DFT results

With PBEsol, we obtain for cubic ordered InAs0.75P0.25 (P-43m, #215) (remark: doubtful; without LO-TO splitting) a highest zone-center phonon frequency of 289 cm-1.
Calculations on a free-standing 2D crystal of VWS2Se2 with PBE (remark: doubtful) yield a work function of 5.7 eV.